Calculated properties

Formula & Space group & System & Method & Specific surface energy [J/m2] \\
\hline
Ca$_{6}$La$_{6}$ScAl$_{12}$Hf$_{6}$SbO$_{48}$ & R-3, #148 & (10-10)-oriented surface & DFT (r2SCAN) & 1.6 \\